Computed values

Ni₄Nb₄SiGe₃ [I4mm], uniaxially strained by -0.75% along [110] / r²SCAN / lowest optical phonon frequency at Γ (imaginary shown as negative) 109.2 cm^-1